Calculated properties

When Fe8HfSc3 in R3m, no. 160 is calculated with r²SCAN with spin–orbit coupling, the local orbital moment on Hf for spin quantisation along the c axis is -0.051 μ_B and the orbital magnetic moment of hafnium with spins along the a axis is -0.053 μ_B.

When L21 GaMnRu2 is calculated with r²SCAN with spin–orbit coupling, the Ru orbital magnetic moment (spin quantization axis along [1 1 −1]) is 0.019 μ_B and the Mn orbital magnetic moment (spin quantization axis along [1 1 −1]) is 0.027 μ_B.

When Y2MgCo2 in C2/c is calculated with r²SCAN with spin–orbit coupling, the Y orbital magnetic moment (spin quantization axis along [0.49 0 1]) is -0.015 μ_B and the Co orbital magnetic moment (spin quantization axis along [0.49 0 1]) is 0.068 μ_B.

We ran r²SCAN with spin–orbit coupling on MoCr2Pt9 in P4/mmm and found that its local orbital moment on Mo for spin quantisation along the c axis is 0.012 μ_B and its orbital magnetic moment of molybdenum with spins along the a axis is 0.013 μ_B.

When Hf2CrMg3N6 in C2/m, no. 12 is calculated with r²SCAN with spin–orbit coupling, the Cr orbital magnetic moment (spin quantization axis along [−0.10 0 1]) is -0.027 μ_B.

We ran r²SCAN with spin–orbit coupling on VMn2Co5 in I4/mmm and found that its local orbital moment on V for spin quantisation along the c axis is -0.014 μ_B, its local orbital moment on Mn for spin quantisation along the c axis is 0.011 μ_B and its orbital magnetic moment of manganese with spins along the a axis is 0.015 μ_B.

When AlPt6Fe5 in Cmmm, no. 65 is calculated with r²SCAN with spin–orbit coupling, the orbital magnetic moment of aluminum with spins along the a axis is -0.006 μ_B.

When LaMnC2 in Amm2 is calculated with r²SCAN with spin–orbit coupling, the local orbital moment on La for spin quantisation along the c axis is -0.010 μ_B, the local orbital moment on Mn for spin quantisation along the c axis is 0.011 μ_B, the orbital moment μL of La for b-axis magnetisation is -0.004 μ_B and the orbital moment μL of Mn for b-axis magnetisation is 0.006 μ_B.

When MnZn2Br6 in Ibam, no. 72 is calculated with r²SCAN with spin–orbit coupling, the local orbital moment on Mn for spin quantisation along the c axis is 0.017 μ_B and the orbital magnetic moment of manganese with spins along the a axis is 0.010 μ_B.

When PdNi4La in Cmmm, no. 65 is calculated with r²SCAN with spin–orbit coupling, the orbital magnetic moment of lanthanum with spins along the a axis is -0.008 μ_B, the orbital magnetic moment of palladium with spins along the a axis is 0.010 μ_B, the local orbital moment on La for spin quantisation along the c axis is -0.009 μ_B and the local orbital moment on Pd for spin quantisation along the c axis is 0.009 μ_B.

When RuAgTeO6 in P-31c, no. 163 is calculated with r²SCAN with spin–orbit coupling, the Ag orbital magnetic moment (spin quantization axis along [−0.06 0 1]) is 0.004 μ_B, the Ru orbital magnetic moment (spin quantization axis along [−0.06 0 1]) is -0.010 μ_B, the O orbital magnetic moment (spin quantization axis along [−0.06 0 1]) is 0.003 μ_B and the Ru orbital magnetic moment (spin quantization axis along [120]) is 0.008 μ_B.

When Ru4MnZr5 in P4/mmm, no. 123 is calculated with r²SCAN with spin–orbit coupling, the local orbital moment on Mn for spin quantisation along the c axis is -0.001 μ_B and the orbital magnetic moment of manganese with spins along the a axis is 0.002 μ_B.

We ran r²SCAN with spin–orbit coupling on Pt9Fe2Cr in P4/mmm, no. 123 and found that its local orbital moment on Cr for spin quantisation along the c axis is 0.064 μ_B, its local orbital moment on Fe for spin quantisation along the c axis is 0.056 μ_B, its orbital magnetic moment of chromium with spins along the a axis is 0.065 μ_B and its orbital magnetic moment of iron with spins along the a axis is 0.067 μ_B.

We ran r²SCAN with spin–orbit coupling on CrMg2Br6 in C2/m, no. 12 and found that its Cr orbital magnetic moment (spin quantization axis along [301]) is 0.013 μ_B and its orbital moment μL of Cr for b-axis magnetisation is -0.005 μ_B.

When Ni14FeTi in P4/mmm, no. 123 is calculated with r²SCAN with spin–orbit coupling, the local orbital moment on Ti for spin quantisation along the c axis is -0.010 μ_B, the local orbital moment on Fe for spin quantisation along the c axis is 0.053 μ_B, the orbital magnetic moment of titanium with spins along the a axis is -0.010 μ_B and the orbital magnetic moment of iron with spins along the a axis is 0.052 μ_B.

When Mn6RuPt in P4/mmm is calculated with r²SCAN with spin–orbit coupling, the orbital magnetic moment of platinum with spins along the a axis is 0.036 μ_B, the orbital moment μL of Ru for b-axis magnetisation is -0.007 μ_B and the orbital moment μL of Pt for b-axis magnetisation is 0.020 μ_B.